Relaxed structures from a DFT study of these cases:
- an O vacancy with added N near the interface of nitrided SiO2 on the polar faces of 4H-SiC
- an O vacancy near the interface of nitrided SiO2 on the polar faces of 4H-SiC

They can include metastable forms and reference structures, such as a clean host or a free molecule. Learned potentials proposed many of the starting structures, and made any amorphous part.

A periodic cell (C83H3N14O61Si122, charge -1), relaxed in r2SCAN:
283
Lattice="11.0972 0 0 -0.4268 11.089 0 -0.4669 -0.38 26.8402" pbc="T T T"
C 7.987 0.704 0.546
C 2.029 2.061 0.714
C 3.288 7.289 0.694
C 0.21 7.949 0.682
C 10.132 2.94 0.797
C 6.342 6.516 0.755
N 5.007 1.38 0.922
C 1.218 5.059 0.863
N 8.376 8.788 0.885
N 5.407 9.568 0.865
N 2.452 10.252 0.94
N 10.545 10.972 0.896
N 7.096 3.61 0.969
N 4.195 4.286 0.971
N 9.252 5.825 1.003
Si 9.731 1.136 1.311
Si 5.029 7.855 1.281
Si 1.996 8.553 1.331
Si 10.048 9.29 1.296
Si 7.105 10.009 1.256
Si 1.579 0.326 1.363
Si 6.683 1.905 1.353
Si 3.76 2.591 1.364
Si 0.766 3.334 1.427
Si 8.779 4.137 1.431
Si 5.844 4.779 1.438
Si 2.946 5.516 1.428
Si 8.051 7.078 1.403
Si 4.141 10.76 1.363
Si -0.156 6.251 1.465
C 1.58 0.381 3.249
C 9.685 1.136 3.212
C 6.711 1.859 3.241
C 4.995 7.776 3.196
C 1.994 8.5 3.226
C 10.128 9.241 3.207
C 7.131 10.032 3.183
C 4.144 10.736 3.248
C 3.715 2.594 3.257
C 0.748 3.337 3.291
C 8.833 4.091 3.296
C 5.857 4.831 3.3
C 2.884 5.567 3.293
C -0.117 6.29 3.314
C 7.982 7.06 3.276
Si 8.839 10.49 3.847
Si 6.278 0.143 3.88
Si 3.289 0.872 3.893
Si 0.302 1.608 3.887
Si 8.409 2.356 3.891
Si 5.428 3.093 3.901
Si 2.455 3.832 3.915
Si 10.549 4.564 3.923
Si 7.558 5.331 3.923
Si 4.585 6.066 3.907
Si 1.593 6.79 3.909
Si 9.692 7.541 3.906
Si 6.701 8.3 3.861
Si 3.712 9.009 3.865
Si 0.724 9.741 3.875
C 6.278 0.142 5.778
C 3.292 0.878 5.784
C 0.302 1.611 5.774
C 8.414 2.355 5.78
C 5.434 3.098 5.786
C 2.45 3.839 5.794
C 10.551 4.574 5.798
C 7.559 5.329 5.799
C 4.582 6.068 5.79
C 1.59 6.795 5.795
C 9.69 7.541 5.789
C 6.696 8.287 5.766
C 3.713 9.008 5.769
C 0.729 9.74 5.769
C 8.838 10.484 5.75
Si 1.583 0.375 6.4
Si 9.692 1.115 6.396
Si 6.709 1.864 6.418
Si 3.729 2.605 6.414
Si 0.738 3.34 6.41
Si 8.835 4.089 6.409
Si 5.854 4.829 6.423
Si 2.878 5.568 6.418
Si -0.126 6.309 6.412
Si 7.98 7.055 6.419
Si 4.996 7.789 6.419
Si 2.01 8.518 6.423
Si 10.119 9.263 6.412
Si 7.13 10.004 6.407
Si 4.143 10.734 6.414
C 1.587 0.372 8.275
C 9.692 1.111 8.269
C 6.708 1.87 8.302
C 3.735 2.61 8.287
C 0.738 3.344 8.284
C 8.83 4.096 8.275
C 5.85 4.829 8.307
C 2.88 5.57 8.292
C -0.13 6.316 8.283
C 7.982 7.053 8.306
C 4.995 7.785 8.307
C 2.008 8.519 8.317
C 10.121 9.267 8.3
C 7.129 10.002 8.296
C 4.142 10.734 8.306
Si -0.114 -0.098 8.938
Si 7.989 0.638 8.94
Si 5 1.374 8.943
Si 2.036 2.086 8.891
Si 10.095 2.845 8.871
Si 7.133 3.6 8.941
Si 1.165 5.103 8.894
Si 9.27 5.814 8.934
Si 6.274 6.554 8.948
Si 8.414 8.781 8.943
Si 4.146 4.334 8.952
Si 3.29 7.287 8.96
Si 0.294 8.03 8.955
Si 5.423 9.504 8.95
Si 2.432 10.244 8.959
C 2.046 2.078 10.747
C 10.088 2.846 10.713
C -0.106 -0.088 10.834
C 7.99 0.645 10.828
C 4.996 1.376 10.83
C 7.141 3.608 10.826
C 1.167 5.116 10.751
C 9.274 5.814 10.826
C 6.277 6.555 10.839
C 8.416 8.791 10.83
C 5.417 9.495 10.845
C 4.149 4.337 10.856
C 3.282 7.28 10.863
C 0.282 8.028 10.858
C 2.427 10.24 10.866
Si 0.732 3.343 11.16
Si 8.868 4.075 11.448
Si 7.994 7.06 11.442
Si 1.589 0.405 11.511
Si 9.71 1.155 11.454
Si 6.705 1.885 11.46
Si 3.707 2.607 11.47
Si 5.869 4.829 11.487
Si 2.847 5.549 11.497
Si -0.12 6.287 11.495
Si 4.989 7.763 11.501
Si 1.987 8.507 11.494
Si 10.12 9.293 11.484
Si 7.123 10.015 11.465
Si 4.145 10.739 11.473
C 0.737 3.339 12.881
C 9.73 1.184 13.328
C 6.688 1.9 13.309
C 8.907 4.074 13.339
C 7.999 7.072 13.301
C 7.114 10.025 13.342
C 3.689 2.62 13.372
C 5.905 4.841 13.396
C 2.829 5.514 13.431
C -0.124 6.266 13.445
C 4.971 7.735 13.42
C 1.971 8.499 13.377
C 10.113 9.324 13.387
C 4.144 10.724 13.357
C 1.594 0.429 13.497
Si 0.341 1.85 13.909
Si 2.214 3.742 13.899
Si -0.383 4.389 13.905
Si 7.67 5.335 13.924
Si 3.689 9.001 13.936
Si 6.27 0.187 13.969
Si 3.338 0.897 14.015
Si 8.421 2.391 14.03
Si 5.433 3.128 13.994
Si 9.676 7.598 13.96
Si 6.706 8.285 13.975
Si 8.806 10.58 13.969
Si 4.557 5.972 14.061
Si 1.569 6.744 14.083
Si 0.714 9.759 14.074
C 0.738 3.315 15.199
O 7.932 5.491 15.539
H 6.715 8.269 15.456
O 3.638 0.969 15.64
O 3.484 8.952 15.561
O 8.562 10.702 15.596
N 6.309 0.408 15.703
N 8.451 2.307 15.672
O 4.551 5.694 15.705
N 9.505 7.785 15.676
N 5.334 3.11 15.752
N 0.731 9.445 15.827
N 1.633 6.811 15.866
Si 7.978 0.832 16.202
Si 5.075 1.456 16.291
H 0.708 3.286 16.287
Si 2.127 8.455 16.298
Si 8.981 6.328 16.433
Si 5.005 4.494 16.73
O 10.355 5.457 16.702
Si -0.634 8.795 16.704
Si 0.605 6.27 17.171
O 6.116 5.172 17.717
O 0.031 7.698 17.726
O 7.898 0.701 17.799
O 8.228 6.771 17.769
O 2.589 8.444 17.83
O 4.905 1.517 17.914
O 3.914 3.94 17.85
O 9.756 9.687 17.859
Si 6.879 6.334 18.527
O 1.156 5.662 18.6
O 5.964 7.659 18.732
Si 4.001 2.588 18.751
O 0.285 0.644 18.857
O 2.519 1.99 18.995
Si 10.006 10.466 19.242
Si 7.624 0.337 19.308
Si 2.465 8.85 19.371
O 6.017 10.311 19.445
O 2.091 10.423 19.416
Si 1.726 0.739 19.593
Si 5.526 8.799 19.794
O 9.014 -0.259 19.863
O 7.437 5.777 19.936
Si 0.679 6.372 20.015
O 3.933 8.732 20.026
O 7.417 1.714 20.145
O 10.14 6.203 20.124
O 1.422 7.833 20.098
O 4.634 2.801 20.222
O -0.362 9.792 20.573
Si 8.804 5.504 20.754
O 8.936 3.878 20.894
O 1.412 0.861 21.198
O 6.194 8.381 21.206
Si 7.926 2.684 21.343
O 1.195 5.645 21.381
Si 5.135 2.599 21.737
Si 0.211 10.658 21.838
O 6.557 3.359 21.918
O 5.433 1.054 22.156
O 8.565 6.143 22.216
O 7.577 10.389 22.189
O 8.655 1.806 22.502
Si 6.586 9.174 22.54
O 10.521 0.003 22.792
O 3.994 3.105 22.755
O 1.269 9.893 22.807
Si 8.966 0.298 23.006
Si 1.295 5.774 22.982
O 5.295 9.796 23.285
O 2.345 6.916 23.439
Si 5.277 0.232 23.54
O 1.837 4.367 23.537
Si 7.726 6.593 23.497
O 7.324 8.145 23.503
O 6.396 5.681 23.666
O -0.095 6.117 23.725
O 3.717 0.227 23.884
Si 3.186 3.651 24.03
Si 2.039 10.351 24.163
O 8.621 0.001 24.582
O 4.589 7.304 24.685
O 6.14 0.871 24.778
O 4.196 4.669 24.782
Si 5.295 5.848 24.826
O 8.637 6.502 24.811
Si 2.993 7.515 24.785
O 2.58 9.051 24.934
O 1.506 0.12 25.132
O 2.643 2.528 25.063
Si 10.134 6.04 25.089
O -0.055 2.143 25.205
O 8.271 2.365 25.346
Si 7.601 0.863 25.513
O 10 4.458 25.459
Si 1.423 1.645 25.68
Si 9.738 2.903 25.819
O 2.529 6.695 26.116
O -0.286 7.143 26.111
O 6.129 5.859 26.205
H 0.798 4.684 26.614

A periodic cell (C83H3N14O61Si122, net moment 1 μB), relaxed in r2SCAN:
283
Lattice="11.0972 0 0 -0.4268 11.089 0 -0.4669 -0.38 26.8402" pbc="T T T"
C 7.986 0.706 0.55
C 2.028 2.063 0.717
C 3.288 7.292 0.696
C 0.21 7.952 0.686
C 10.131 2.943 0.8
C 6.342 6.519 0.757
N 5.006 1.383 0.926
C 1.217 5.062 0.867
N 8.376 8.791 0.889
N 5.407 9.571 0.869
N 2.451 10.255 0.944
N 10.545 10.976 0.9
N 7.096 3.613 0.973
N 4.195 4.289 0.975
N 9.252 5.829 1.007
Si 9.73 1.14 1.312
Si 5.029 7.858 1.282
Si 1.996 8.556 1.333
Si 10.047 9.293 1.296
Si 7.105 10.012 1.257
Si 1.578 0.329 1.364
Si 6.682 1.908 1.354
Si 3.759 2.594 1.365
Si 0.765 3.336 1.428
Si 8.778 4.14 1.432
Si 5.843 4.782 1.438
Si 2.946 5.52 1.429
Si 8.05 7.081 1.405
Si 4.14 10.763 1.364
Si -0.157 6.255 1.468
C 9.685 1.139 3.216
C 6.711 1.863 3.245
C 4.995 7.779 3.199
C 1.994 8.503 3.231
C 10.127 9.245 3.211
C 7.13 10.035 3.187
C 1.579 0.384 3.253
C 3.714 2.597 3.261
C 0.747 3.34 3.295
C 8.832 4.094 3.3
C 5.857 4.834 3.304
C 2.884 5.569 3.297
C -0.118 6.293 3.318
C 7.981 7.063 3.28
C 4.143 10.739 3.252
Si 8.839 10.493 3.847
Si 6.278 0.146 3.88
Si 3.288 0.876 3.894
Si 0.301 1.611 3.887
Si 8.408 2.359 3.891
Si 5.427 3.096 3.901
Si 2.455 3.835 3.915
Si 10.549 4.567 3.924
Si 7.558 5.335 3.923
Si 4.585 6.069 3.906
Si 1.593 6.793 3.909
Si 9.691 7.545 3.906
Si 6.7 8.304 3.861
Si 3.711 9.012 3.865
Si 0.723 9.744 3.875
C 6.277 0.145 5.782
C 3.291 0.88 5.789
C 0.301 1.614 5.78
C 8.413 2.358 5.785
C 5.433 3.101 5.79
C 2.449 3.842 5.799
C 10.55 4.576 5.803
C 7.559 5.332 5.803
C 4.581 6.071 5.794
C 1.589 6.798 5.799
C 9.69 7.545 5.793
C 6.696 8.29 5.77
C 3.712 9.011 5.774
C 0.728 9.743 5.774
C 8.837 10.487 5.755
Si 1.582 0.378 6.399
Si 9.691 1.117 6.394
Si 6.708 1.867 6.416
Si 3.728 2.608 6.412
Si 0.737 3.343 6.409
Si 8.835 4.092 6.407
Si 5.853 4.832 6.421
Si 2.877 5.571 6.416
Si -0.126 6.312 6.41
Si 7.979 7.058 6.417
Si 4.995 7.792 6.417
Si 2.009 8.521 6.422
Si 10.119 9.266 6.411
Si 7.129 10.006 6.406
Si 4.142 10.737 6.412
C 1.585 0.375 8.282
C 9.691 1.114 8.275
C 6.707 1.872 8.307
C 3.733 2.613 8.292
C 0.737 3.347 8.291
C 8.829 4.099 8.28
C 5.848 4.832 8.31
C 2.879 5.572 8.296
C -0.131 6.319 8.287
C 7.981 7.056 8.31
C 4.993 7.788 8.311
C 2.007 8.521 8.322
C 10.12 9.271 8.307
C 7.128 10.005 8.302
C 4.141 10.736 8.311
Si -0.116 -0.094 8.937
Si 7.988 0.64 8.935
Si 4.998 1.376 8.94
Si 2.035 2.089 8.891
Si 10.095 2.848 8.868
Si 7.131 3.603 8.935
Si 4.145 4.337 8.949
Si 1.165 5.106 8.893
Si 9.269 5.818 8.93
Si 6.273 6.557 8.945
Si 8.413 8.783 8.941
Si 5.421 9.505 8.948
Si 3.289 7.29 8.958
Si 0.294 8.032 8.952
Si 2.431 10.246 8.956
C 10.087 2.849 10.718
C -0.109 -0.083 10.847
C 7.989 0.647 10.835
C 4.992 1.378 10.836
C 2.045 2.08 10.754
C 7.138 3.611 10.829
C 1.166 5.118 10.755
C 9.273 5.818 10.83
C 6.276 6.557 10.842
C 8.416 8.793 10.836
C 4.147 4.34 10.859
C 3.28 7.283 10.867
C 0.281 8.031 10.863
C 5.415 9.497 10.851
C 2.424 10.241 10.87
Si 0.733 3.347 11.159
Si 9.709 1.16 11.443
Si 6.699 1.887 11.442
Si 8.866 4.083 11.433
Si 7.991 7.062 11.44
Si 1.591 0.407 11.509
Si 3.705 2.613 11.469
Si 5.865 4.834 11.482
Si 2.845 5.553 11.495
Si -0.12 6.29 11.492
Si 4.987 7.764 11.5
Si 1.986 8.508 11.495
Si 10.119 9.292 11.482
Si 7.122 10.012 11.46
Si 4.141 10.738 11.469
C 0.735 3.34 12.884
C 6.676 1.897 13.311
C 8.902 4.074 13.339
C 7.999 7.073 13.305
C 7.114 10.023 13.349
C 9.733 1.181 13.353
C 3.688 2.625 13.382
C 5.905 4.843 13.398
C 2.825 5.517 13.435
C -0.127 6.266 13.449
C 4.969 7.735 13.425
C 1.968 8.499 13.381
C 10.115 9.323 13.392
C 4.138 10.725 13.361
C 1.594 0.429 13.503
Si 0.363 1.853 13.914
Si 8.401 2.386 13.926
Si 2.212 3.751 13.9
Si -0.379 4.396 13.906
Si 7.664 5.345 13.925
Si 3.684 8.996 13.941
Si 6.259 0.172 13.953
Si 3.336 0.901 14.017
Si 5.425 3.139 13.995
Si 9.677 7.595 13.967
Si 6.7 8.276 13.98
Si 8.808 10.561 13.958
Si 4.553 5.972 14.064
Si 1.568 6.746 14.092
Si 0.718 9.756 14.083
C 0.735 3.315 15.206
O 7.948 5.468 15.541
H 6.714 8.27 15.461
O 3.641 0.985 15.643
N 8.453 2.228 15.639
O 3.485 8.957 15.566
O 8.576 10.715 15.601
N 6.298 0.402 15.7
O 4.551 5.675 15.705
N 9.503 7.786 15.68
N 5.405 3.103 15.762
N 0.733 9.441 15.833
N 1.635 6.809 15.872
Si 7.923 0.706 16.233
Si 5.065 1.463 16.306
H 0.715 3.29 16.295
Si 2.132 8.452 16.31
Si 8.985 6.328 16.439
Si 5.018 4.495 16.742
O 10.358 5.455 16.706
Si -0.627 8.787 16.713
Si 0.611 6.265 17.184
O 6.125 5.172 17.724
O 0.032 7.693 17.733
O 7.876 0.731 17.815
O 3.919 3.921 17.834
O 8.223 6.775 17.765
O 2.593 8.439 17.838
O 4.911 1.512 17.922
O 9.752 9.688 17.852
Si 6.881 6.34 18.542
O 1.16 5.656 18.609
O 5.962 7.662 18.732
O 0.288 0.638 18.848
Si 4.001 2.584 18.765
O 2.52 1.983 18.989
Si 10.013 10.46 19.244
Si 7.616 0.338 19.342
Si 2.465 8.847 19.382
O 6.013 10.31 19.436
O 2.092 10.42 19.412
Si 1.726 0.734 19.595
O 9.014 -0.263 19.847
Si 5.525 8.797 19.805
O 7.443 5.781 19.942
Si 0.682 6.365 20.03
O 3.933 8.732 20.034
O 10.142 6.201 20.125
O 1.42 7.829 20.101
O 7.421 1.721 20.154
O 4.637 2.807 20.225
O -0.361 9.791 20.573
Si 8.808 5.508 20.768
O 8.935 3.882 20.9
O 1.407 0.86 21.195
O 6.205 8.387 21.207
Si 7.924 2.694 21.361
O 1.197 5.64 21.392
Si 5.13 2.607 21.749
Si 0.21 10.657 21.845
O 6.552 3.369 21.922
O 5.433 1.061 22.158
O 8.568 6.153 22.223
O 7.574 10.402 22.181
O 8.654 1.811 22.512
Si 6.59 9.182 22.545
O 10.516 0.006 22.788
O 3.984 3.112 22.755
O 1.269 9.895 22.808
Si 8.963 0.301 23.014
Si 1.295 5.777 22.995
O 5.294 9.8 23.28
O 2.345 6.92 23.443
Si 5.274 0.236 23.543
Si 7.729 6.603 23.507
O 7.332 8.157 23.506
O 1.833 4.37 23.553
O 6.398 5.692 23.668
O -0.098 6.123 23.729
O 3.714 0.231 23.88
Si 3.185 3.655 24.04
Si 2.038 10.353 24.167
O 8.615 -0.003 24.584
O 4.59 7.309 24.688
O 6.138 0.873 24.78
O 4.201 4.671 24.784
Si 5.297 5.854 24.83
O 8.637 6.511 24.819
Si 2.994 7.519 24.788
O 2.581 9.055 24.938
O 1.504 0.123 25.134
O 2.647 2.528 25.07
Si 10.133 6.044 25.096
O -0.055 2.147 25.208
O 8.272 2.364 25.348
Si 7.598 0.865 25.517
O 9.997 4.461 25.462
Si 1.423 1.647 25.683
Si 9.737 2.905 25.821
O 2.531 6.697 26.119
O -0.284 7.145 26.116
O 6.131 5.863 26.208
H 0.797 4.687 26.618

A periodic cell (C83H3N14O61Si122, charge +1), relaxed in r2SCAN:
283
Lattice="11.0972 0 0 -0.4268 11.089 0 -0.4669 -0.38 26.8402" pbc="T T T"
C 7.985 0.708 0.546
C 2.026 2.064 0.715
C 3.285 7.291 0.689
C 0.21 7.952 0.68
C 10.129 2.944 0.796
C 6.34 6.519 0.752
N 5.005 1.384 0.925
C 1.215 5.063 0.865
N 8.375 8.793 0.888
N 5.405 9.574 0.867
N 2.45 10.257 0.944
N 10.543 10.977 0.9
N 7.094 3.614 0.972
N 4.192 4.29 0.975
N 9.25 5.83 1.007
Si 7.104 10.016 1.247
Si 9.727 1.142 1.303
Si 6.681 1.908 1.346
Si 5.027 7.861 1.272
Si 1.994 8.56 1.326
Si 10.046 9.296 1.288
Si 1.576 0.332 1.356
Si 3.756 2.594 1.357
Si 0.763 3.336 1.421
Si 8.777 4.14 1.424
Si 5.841 4.782 1.432
Si 2.944 5.519 1.424
Si 8.049 7.083 1.398
Si 4.139 10.765 1.356
Si -0.158 6.254 1.461
C 9.684 1.139 3.213
C 6.71 1.863 3.242
C 4.993 7.779 3.194
C 1.993 8.502 3.227
C 10.127 9.245 3.209
C 7.129 10.035 3.183
C 4.142 10.74 3.249
C 1.578 0.384 3.251
C 3.713 2.597 3.259
C 0.746 3.34 3.292
C 8.831 4.094 3.297
C 5.855 4.834 3.302
C 2.882 5.57 3.295
C -0.119 6.294 3.316
C 7.979 7.064 3.277
Si 8.836 10.495 3.84
Si 6.276 0.148 3.873
Si 3.286 0.877 3.888
Si 0.299 1.612 3.881
Si 8.406 2.36 3.884
Si 5.425 3.096 3.895
Si 2.453 3.835 3.909
Si 10.547 4.568 3.918
Si 7.556 5.335 3.916
Si 4.583 6.07 3.901
Si 1.591 6.793 3.904
Si 9.689 7.545 3.901
Si 6.698 8.305 3.854
Si 3.71 9.014 3.859
Si 0.721 9.747 3.87
C 6.277 0.144 5.779
C 3.291 0.88 5.788
C 0.301 1.614 5.777
C 8.413 2.358 5.781
C 5.433 3.1 5.787
C 2.449 3.841 5.797
C 10.55 4.576 5.8
C 7.558 5.331 5.801
C 4.581 6.07 5.792
C 1.589 6.798 5.798
C 9.689 7.544 5.792
C 6.695 8.289 5.768
C 3.712 9.011 5.771
C 0.728 9.743 5.773
C 8.837 10.486 5.752
Si 1.583 0.377 6.395
Si 9.691 1.117 6.388
Si 6.708 1.866 6.41
Si 3.73 2.607 6.408
Si 0.739 3.342 6.404
Si 8.835 4.091 6.402
Si 5.854 4.831 6.416
Si 2.879 5.57 6.412
Si -0.125 6.31 6.407
Si 7.98 7.056 6.413
Si 4.996 7.79 6.413
Si 2.01 8.519 6.419
Si 10.118 9.265 6.407
Si 7.129 10.004 6.401
Si 4.143 10.734 6.408
C 1.585 0.375 8.283
C 9.69 1.114 8.272
C 6.707 1.871 8.303
C 3.734 2.614 8.291
C 0.738 3.346 8.289
C 8.829 4.099 8.277
C 5.849 4.831 8.308
C 2.879 5.572 8.295
C -0.131 6.319 8.286
C 7.98 7.055 8.309
C 4.993 7.787 8.309
C 2.007 8.521 8.321
C 10.12 9.27 8.307
C 7.127 10.004 8.3
C 4.14 10.736 8.309
Si -0.116 -0.095 8.936
Si 7.987 0.637 8.931
Si 4.999 1.372 8.937
Si 2.039 2.088 8.892
Si 10.097 2.848 8.865
Si 7.132 3.602 8.932
Si 4.147 4.337 8.949
Si 1.168 5.105 8.892
Si 9.271 5.816 8.93
Si 6.273 6.555 8.944
Si 8.413 8.78 8.941
Si 5.421 9.502 8.947
Si 3.29 7.288 8.958
Si 0.295 8.03 8.954
Si 2.432 10.242 8.957
C 10.088 2.849 10.716
C 7.989 0.644 10.83
C 4.987 1.376 10.834
C 2.047 2.079 10.755
C 7.138 3.61 10.826
C 1.166 5.12 10.755
C 9.273 5.817 10.829
C 6.274 6.557 10.842
C 8.415 8.792 10.835
C 5.414 9.496 10.85
C -0.107 -0.086 10.851
C 4.147 4.341 10.859
C 3.28 7.283 10.867
C 0.28 8.029 10.863
C 2.421 10.24 10.87
Si 0.732 3.349 11.162
Si 9.699 1.167 11.443
Si 6.698 1.889 11.439
Si 8.864 4.083 11.435
Si 7.989 7.061 11.443
Si 1.591 0.409 11.52
Si 3.707 2.616 11.473
Si 5.865 4.835 11.484
Si 2.844 5.554 11.5
Si -0.123 6.289 11.498
Si 4.985 7.764 11.504
Si 1.982 8.508 11.5
Si 10.115 9.292 11.489
Si 7.118 10.012 11.464
Si 4.138 10.739 11.473
C 0.741 3.338 12.887
C 6.671 1.887 13.301
C 8.908 4.068 13.336
C 8 7.071 13.306
C 7.112 10.019 13.349
C 9.747 1.167 13.353
C 3.691 2.624 13.383
C 5.908 4.842 13.397
C 2.827 5.517 13.436
C 4.969 7.733 13.426
C 1.967 8.496 13.381
C 10.116 9.321 13.392
C 4.135 10.721 13.361
C 1.594 0.426 13.504
C -0.125 6.263 13.45
Si 0.363 1.859 13.929
Si 2.214 3.756 13.909
Si -0.377 4.395 13.916
Si 7.665 5.345 13.931
Si 3.681 8.994 13.948
Si 6.257 0.169 13.964
Si 3.337 0.902 14.027
Si 8.386 2.401 13.962
Si 5.431 3.143 14.006
Si 9.674 7.594 13.976
Si 6.698 8.274 13.987
Si 8.8 10.555 13.974
Si 4.553 5.972 14.071
Si 1.567 6.746 14.102
Si 0.717 9.754 14.094
C 0.735 3.314 15.214
O 7.953 5.465 15.541
H 6.713 8.267 15.466
O 3.643 0.988 15.646
N 8.458 2.215 15.626
O 3.481 8.958 15.568
O 8.573 10.702 15.608
N 6.299 0.394 15.701
O 4.552 5.67 15.705
N 9.5 7.786 15.683
N 5.41 3.102 15.764
N 0.732 9.439 15.836
N 1.638 6.807 15.874
Si 7.934 0.726 16.237
Si 5.072 1.457 16.316
H 0.714 3.288 16.302
Si 2.132 8.45 16.321
Si 8.988 6.325 16.448
O 10.364 5.454 16.696
Si -0.63 8.789 16.722
Si 5.023 4.497 16.754
Si 0.613 6.262 17.191
O 6.13 5.176 17.725
O 0.033 7.691 17.731
O 7.872 0.737 17.816
O 3.92 3.916 17.83
O 8.225 6.774 17.768
O 2.596 8.432 17.843
O 4.916 1.513 17.926
O 9.752 9.69 17.856
O 1.162 5.653 18.61
Si 6.883 6.344 18.551
O 5.963 7.665 18.731
O 0.288 0.638 18.848
Si 4.001 2.582 18.771
O 2.521 1.979 18.985
Si 7.614 0.342 19.344
Si 10.012 10.463 19.25
Si 2.467 8.845 19.389
O 6.01 10.314 19.434
O 2.091 10.417 19.407
Si 1.727 0.732 19.596
O 9.012 -0.261 19.847
Si 5.526 8.8 19.807
O 7.445 5.784 19.947
Si 0.684 6.362 20.036
O 3.935 8.73 20.038
O 10.145 6.198 20.125
O 1.42 7.826 20.102
O 7.42 1.724 20.158
O 4.636 2.813 20.227
O -0.362 9.791 20.576
Si 8.812 5.508 20.773
O 8.936 3.883 20.904
O 1.414 0.857 21.196
O 6.211 8.389 21.206
Si 7.925 2.696 21.365
O 1.203 5.635 21.394
Si 5.131 2.611 21.751
Si 0.212 10.657 21.847
O 6.553 3.372 21.926
O 5.428 1.063 22.157
O 8.573 6.157 22.226
O 7.575 10.405 22.183
O 8.654 1.815 22.516
Si 6.591 9.185 22.545
O 10.52 0.011 22.79
O 3.984 3.118 22.756
O 1.268 9.891 22.811
Si 8.966 0.304 23.013
Si 1.3 5.776 22.996
O 5.293 9.801 23.278
O 2.354 6.918 23.441
Si 5.272 0.236 23.54
Si 7.73 6.608 23.506
O 7.332 8.162 23.509
O 1.832 4.371 23.564
O 6.399 5.697 23.668
O -0.093 6.129 23.729
O 3.712 0.229 23.885
Si 3.187 3.657 24.043
Si 2.037 10.351 24.168
O 8.62 0.002 24.585
O 4.592 7.31 24.708
O 6.135 0.874 24.779
O 4.202 4.672 24.791
Si 5.299 5.853 24.829
O 8.638 6.515 24.822
Si 2.995 7.52 24.787
O 2.576 9.053 24.945
O 1.503 0.121 25.138
O 2.651 2.528 25.074
Si 10.134 6.047 25.088
O -0.056 2.149 25.206
O 8.268 2.37 25.349
Si 7.597 0.869 25.507
O 9.999 4.466 25.465
Si 1.423 1.648 25.675
Si 9.736 2.909 25.812
O 2.523 6.696 26.119
O -0.283 7.149 26.116
O 6.137 5.858 26.209
H 0.794 4.687 26.615
